| crystal | space group | case | theory | result |
|---|---|---|---|---|
| monoclinic SiGe5N8 | Pm, No. 6 | neutral point defect Si_{Ge} (site 5 of 5), calculated in a cell of 28 atoms | PBEsol | mean outward relaxation of the nearest neighbours around the defect -0.080 Å; largest displacement of a host atom 0.087 Å |
| VNi2 | - | thin (001)-oriented layer, ~8 Å thick | PBEsol | E_vac − EF 5.00 eV |